Calculated properties

1. rearranged form of amorphous SiO2 with OH, recoil ejection of Si(OH) from the surface, kick along the outward normal to the group Si(OH) as a whole, which has 3 Si-O bonds to the surface and whose Si lies 1.69 Å below the highest atom, 1.45 nm² cell at 0 K, one trajectory after a recoil of 25.65 eV: r2SCAN molecular dynamics (remark: a learned potential made the glass) max. Si(OH) restoring force 11.83 eV/Å, Δz of Si(OH) at F_max 1.01 Å, polar ejection angle θ of Si(OH) at the moment of escape 31 degrees, lateral kinetic energy of Si(OH) as it clears the surface 1.10 eV, rovibrational kinetic energy of Si(OH) as it clears the surface 0.60 eV, instantaneous kinetic energy of the substrate atoms as the Si(OH) breaks clear 2.32 eV
2. an extra O atom in amorphous TaB2, in one cell, at the highest saddle of the easiest endless path, with nearby atoms B 1.40, Ta 1.99, Ta 2.03 Å away: DFT-r2SCAN (remark: a learned potential made the glass) O Bader charge -1.46 e, estimated oxygen partial volume v_O 10.2 Å³, largest displacement of any host atom (here Ta) 0.69 Å
3. A-type La2O3, Zr at the La position complexed with Si at the La position (ZrLa–SiLa), charge +1, spin 1/2, about Cs symmetry, nucleus: Si with 4 O at 1.64 to 1.70 Å, 1 Zr at 3.09 Å and 2 La at 3.23 Å, part of the defect, 3.09 Å from the atom with the most spin: DFT-HSE06 (remark: this charge is never the stable one) atomic spin population (Voronoi partitioning) 0.007 electrons, N_s↑ − N_s↓ in the atom's PAW sphere 0.004 electrons, p contribution to the site's PAW-sphere spin magnetisation 0.001 electrons, integrated d spin density inside the atomic PAW sphere 0.002 electrons
4. H-terminated Si(110) (apart from the reaction site), band of the scissor of AsH2 bonded to Ge (one mode per cell) at the reacting site after the step AsH3(g) → AsH2* + H* (at two bonded surface atoms (bare Ge and bare Ge)), 1.3 nm² per periodic cell: rev-vdW-DF2 (remark: the product may have lower forms) wave number (harmonic) 948 cm-1
5. monoclinic HfO2 (P21/c), F on O's site next to Y on Hf's site, charge +1, spin 1/2, on the O site with 3 Hf at a mean 2.08 Å, about C1 symmetry, nucleus: Hf with 7 O at 2.04 to 2.25 Å, 3.49 Å from the atom with the most spin: r2SCAN on HSE06 geometries atomic spin population (Voronoi partitioning) -0.004 electrons
6. (110)-oriented ZnF2 surface, top Zn atom (originally bonded to 5 F) carrying 1 DME (DME = 1,2-dimethoxyethane), 1.65 nm² slab cell: r2SCAN+rVV10 atomic charge of Zn from Bader analysis 1.52 e, Q_Bader(ligands, total) 0.15 e, outward displacement of the Zn atom 0.18 Å, shortest surface bond of the Zn atom 2.01 Å, CN of Zn to the surface (remaining bonds, excluding ligands) 5
7. NiAl (#221), randomly placed Ag atoms on Al sites, 2.8 defects per 100 lattice sites, i.e. 6% of the Al sublattice: LDA on PBEsol geometries Fermi-level DOS per atom 0.42 states/(eV atom)
8. Si-site vacancy in the interface region of SiO2 on a 4H-SiC(1-100) substrate, interface 2, site 0.2 Å inside 4H-SiC, with 3 C and 1 O nearest neighbours bonded: TASK (remark: one site in one model; the same calculation in HSE06 missed its lab check) -2/-3 trap level above the valence band edge of 4H-SiC 2.75 eV
9. Ge(100)-(2×1), with one H on each dimer atom, band of the C-C stretch of CH3 bonded to C (mixed with the rock of CH3 bonded to C; one mode per cell) at the reacting site after the step Ge-H* + Hf(NEtMe)4 → Ge-NEtMe* + HfH(NEtMe)3, 1.3 nm² cell: rev-vdW-DF2 (remark: the product may have lower forms) average length of the stretching bonds 1.527 Å
10. short-circuited metal-ferroelectric-metal capacitor with (001)-oriented Pca21 Hf0.5Zr0.5O2 and RuAl(110) electrodes, thickness 8 cation planes, ordered alloy, CsCl-structured RuAl at the film's in-plane lattice, abrupt single-domain model, polarization from the cubic fluorite reference, 1/2 H per outermost cation added at the top interface, P pointing up, toward the top interface: RPBE on r2SCAN+rVV10 geometries (remark: the same calculation in HSE06 missed its lab check) electron barrier height for polarization directed away from the interface 1.45 eV, φ_Bn at the interface where P points from the film into the electrode 1.73 eV, E_F − E_V at the interface that the polarisation points away from 2.71 eV, hole injection barrier at the electrode to which the polarization points 2.43 eV
11. monoclinic P21/c HfO2 (001) film sandwiched between short-circuited Pt(110) electrodes, 8 cation planes thick, clamped to the polar phase's lattice, twofold axis a along the polar phase's long axis, fcc Pt strained to fit the film, abrupt single-domain model, at the narrower of its two interfaces: r2SCAN+rVV10 (remark: not checked against measurements; the electrode is strained by up to 6.2%; an electrode reconstructed) distance between the film's outermost cation plane and the first electrode plane 2.65 Å, buckling Δz of the first electrode plane 1.39 Å, area-normalized Bader charge of the adjacent half-electrode -0.50 e/nm², average net Bader charge of the outermost O in the film -1.16 e, maximum protrusion of film oxygen beyond the film's outermost cations 1.30 Å
12. initially bare ZrN(100) after substitution of 2.4 N/nm² by O, 0.84 nm² slab cell: RPBE//r2SCAN+rVV10 surface work function 2.16 eV, work function change upon surface modification 0.03 eV
13. nitrogen vacancy (V_N) in the vicinity of the HfO2/GaN(0001) interface, 1.5 Å into the GaN from interface 1, the Ga face, (0001), of GaN against HfO2, total charge +2, reaction: H in the N vacancy → the vacancy + H on a nearby anion: HISS (remark: one path at one site in one model; an end point may not be fully relaxed; the products have a lower arrangement; not checked against measurements) energy of the transition state relative to the final state 1.02 eV
14. CH3NCH2 adsorbed on Al/Ru-terminated RuAl(110): RPBE//rev-vdW-DF2 (remark: the same calculation in rev-vdW-DF2 missed its lab check) ΔE_ads (negative for stable adsorption) -0.85 eV, formation energy relative to CH4(g), NH3(g) and H2(g) 2.47 eV
15. Ru (#194), Si-H pair (Si on Ru's site and interstitial H), 96-site supercell, pair separation 3.30 Å, 3 common host neighbors, H coordinated by 6 Ru: DFT-r2SCAN nearest H–Ru separation 1.93 Å
16. w-AlN, Ta at the Al position (TaAl), charge +1, spin 1/2, about Cs symmetry, nucleus: Ta with 5 N at 1.96 to 2.78 Å, part of the defect and with the most spin: PBEsol on HSE06 geometries atomic spin population (Voronoi partitioning) 0.600 electrons